| formula | space group | system | method | remark | result | experimental value |
|---|---|---|---|---|---|---|
| LiSc2O3 | Cmmm | - | DFT-r2SCAN | - | volume per atom 10.2 A^3/atom | - |
| NiPt2 | Immm | - | DFT-r2SCAN | - | volume per atom 14.0 A^3/atom | - |
| Sr2SiO4 | I4/mmm | - | DFT-r2SCAN | - | G 86 GPa; Young's modulus 214 GPa | - |
| TiMn3RuP4 | Cmcm | - | r2SCAN+rVV10 | - | ΔHf -0.60 eV/atom | - |
| Al3TiO6 | P1 | double counting: following, bands: r2scan, kelvin: 1200 | r2SCAN+DMFT at 1200 K, paramagnetic | - | paramagnetic DMFT band gap 2.1 eV; max. long-lived local moment mz (DMFT, PM phase) 0.98 μB; maximum instantaneous local moment along a single axis (DMFT) 1.30 μB | - |
| NiHfS3 | R-3m | - | r2SCAN+rVV10 | - | mass per unit volume 5.60 g/cc; formation energy ΔEcp relative to the most competing phases 49 meV atom⁻¹; cohesive energy 5.40 eV/atom; DOS at EF 0.36 per eV per atom | - |
| LiTaO3 | Pnma | - | an optimally tuned hybrid (PBE-based, with a spin-orbit correction) | - | calculated optimally tuned hybrid-functional separation between the lowest direct gap and the fundamental gap 0.00 eV | - |
| ZrNb3Mn4Si4 | Pm | (201) surface | DFT-r2SCAN | - | surface formation energy 2.48 J m-2 | - |
| Zn3(PO4)2 | Fdd2 | - | DFT-r2SCAN | - | ΔHf -2.12 eV/atom | Zn3(PO4)2 (phase not stated): formation enthalpy = -2892 kJ/mol (298 K) |
| CuAuGeSe3 | P-4 | - | r2SCAN+rVV10 | - | mass per unit volume 7.02 g/cc; formation energy ΔEcp relative to the most competing phases 59 meV atom⁻¹; cohesive energy 3.54 eV/atom; DOS at EF 0.45 per eV per atom | - |
| ordered Sn0.8Ge0.2(112) surface | Imma | - | DFT-r2SCAN | - | surface formation energy 0.72 J m-2 | - |
| ZnPdGa2Te5 | Pnc2 | - | r2SCAN+rVV10 | - | ΔHf -0.38 eV/atom | - |
| Ra3SrV2W2O12 | R-3 | - | DFT-HSE06 | - | net magnetic moment μ 0.00 μB per atom | - |
| Sc6Si | Pbcm | - | DFT-r2SCAN | the magnetic order is undecided | net magnetic moment μ 0.46 μB per atom | - |
| CaSnO2 | P21/c | spin polarisation off | DFT-r2SCAN | - | mass per unit volume 4.63 g/cc; cohesive energy 5.06 eV/atom | - |
| UNb3 | P21/m | - | DFT-r2SCAN | - | ΔHf -0.01 eV/atom | - |